Computed values

r²SCAN run on ThFeNi4 (space group F-43m) finished: energy of formation = -0.2 eV/atom